DFT results

At the DFT (PBEsol) level, BrCl₂HLi₄ (P2/m) shows a bulk modulus of 29 GPa.
At the HISS level, MgS₂Te₄Zn₅ (Cm) shows a bulk modulus of 57 GPa.
According to DFT (PBEsol), IrLiS₂ (P3m1) has a bulk modulus of 77 GPa.
According to DFT-LDA, InNi₂ (Fd-3m) has a bulk modulus of 175 GPa.
According to DFT (PBEsol), Mg3Sc2Ru (P4/mmm) has a bulk modulus of 58 GPa.
At the MACE-MPA-0 (machine-learned potential) level, KNbSe₃ (R-3) (remark: doubtful) shows a bulk modulus of 20 GPa.
At the HSE06 hybrid DFT level, AlCu₄Sc (F-43m) shows a bulk modulus of 118 GPa.
At the DFT-LDA level, AuI₄Rb₅ (I4/mmm) shows a bulk modulus of 17 GPa.
At the PET-OMat-S (machine-learned potential) level, SSc₂Se₃Sn (Cm) shows a bulk modulus of 44 GPa.
At the DFT (PBEsol) level, AtCd₂P (I-42d) shows a bulk modulus of 37 GPa.
At the PET-OMat-S (machine-learned potential) level, TiCuAl2 (P4mm) shows a bulk modulus of 111 GPa.
According to vdW-DF3-opt1, ordered Ba₀.₅Ca₀.₅As (P-6m2) has a bulk modulus of 44 GPa.